With r2SCAN+rVV10, we obtain for ZrBaSe3 (I4/mcm) (remark: doubtful: it includes the strain energy of another functional's geometry) an E_f of -1.9 eV atom⁻¹. With LAK, we obtain for CuTiB (R-3m) (remark: doubtful: it includes the strain energy of another functional's geometry) an E_f of -0.4 eV atom⁻¹. With SevenNet-0 (machine-learned potential), we obtain for SnCdPb6Te8 (P2/m) an E_f of -0.4 eV atom⁻¹. Calculations on CuPt2Pd2 (Cmcm) with HSE06 yield an E_f of -0.1 eV atom⁻¹. With MACE-MPA-0 (machine-learned potential), we obtain for MnV2Ti (Fm-3m) an E_f of -0.1 eV atom⁻¹. Calculations on Ag2Cr2TiSe6 (P-31m) with MACE-MPA-0 (machine-learned potential) yield an E_f of -0.5 eV atom⁻¹. Calculations on In3As2Sb (P-3m1) with WC (remark: doubtful: it includes the strain energy of another functional's geometry) yield an E_f of 0.0 eV atom⁻¹. With r2SCAN, we obtain for CdSiAs2 (Amm2) (remark: doubtful: it includes the strain energy of another functional's geometry) an E_f of -0.1 eV atom⁻¹. As measured, CdSiAs2 (I-42d) has a formation enthalpy of -74.5 kJ/mol. With PBEsol, we obtain for T′-phase CuLa2O4 an E_f of -2.7 eV atom⁻¹. Calculations on CoIrMnGe (F-43m) with RPA@PBEsol (remark: doubtful: it includes the strain energy of another functional's geometry) yield an E_f of -0.3 eV atom⁻¹. With PET-OMat-S (machine-learned potential), we obtain for CrTa2Si2C5 (P3m1) an E_f of 0.1 eV atom⁻¹. With r2SCAN, we obtain for In3NP2 (P3m1) an E_f of -0.1 eV atom⁻¹. Calculations on Pt2Si3 (P-4c2) with PBEsol yield an E_f of -0.3 eV atom⁻¹. With r2SCAN, we obtain for Al2Ga5P4Sb3 (R3m) an E_f of -0.3 eV atom⁻¹. With r2SCAN+rVV10, we obtain for SrLaAg2Si2 (Pmma) (remark: doubtful: it includes the strain energy of another functional's geometry) an E_f of -0.5 eV atom⁻¹. With SevenNet-0 (machine-learned potential), we obtain for Au5Pd4 (I4/mmm) an E_f of -0.1 eV atom⁻¹. With r2SCAN, we obtain for Sn4ZnTe5 (R-3m) an E_f of -0.2 eV atom⁻¹. Calculations on ordered Hf0.5Ti0.5Se2 (Cm) with PET-OMat-S (machine-learned potential) (remark: doubtful: it includes the strain energy of another functional's geometry) yield an E_f of -1.2 eV atom⁻¹. With PBEsol, we obtain for Co4RhRuSc2C2 (I4/mmm) an E_f of -0.4 eV atom⁻¹. Calculations on Zr4As3O (Cmmm) with LDA (remark: doubtful: it includes the strain energy of another functional's geometry) yield an E_f of -1.5 eV atom⁻¹. With r2SCAN, we obtain for Al2Ga2B3N7 (R3m) an E_f of -0.9 eV atom⁻¹. Calculations on GePtO4 (I41md) with HSE06 yield an E_f of -1.1 eV atom⁻¹. Calculations on CaPbSn2O6 (Pmm2) with PBEsol yield an E_f of -1.8 eV atom⁻¹. With PBEsol, we obtain for GaInCu2S4 (I-42m) an E_f of -0.6 eV atom⁻¹.